Computed values

Task: estimate the PET-OMat-S (machine-learned potential) result for Au$_{2}$BiIn in No. 47.
Answer: Voigt–Reuss–Hill shear modulus 8.11 GPa, Young's modulus (Voigt–Reuss–Hill average) 23.23 GPa, VRH Poisson's ratio 0.433, v$_{L}$ (polycrystal) 2.406 km s⁻¹, v$_{t}$ (polycrystal) 0.828 km s⁻¹ and θ$_{D}$^el 95.61 K

Q: What does PET-OMat-S (machine-learned potential) give for LaP$_{4}$ScY$_{2}$ in No. 74 (Imma chemical order, 62% hetero-pairs)?
A: The Voigt–Reuss–Hill shear modulus is 49.90 GPa, the Young's modulus (Voigt–Reuss–Hill average) is 123.9 GPa, the highest phonon frequency at q = 0 for the cell used in the calculation is 316.5 1/cm, the relative energy vs. P2/m ordering is 10.86 meV/atom, the VRH Poisson's ratio is 0.242 and the v$_{L}$ (polycrystal) is 5.803 km s⁻¹.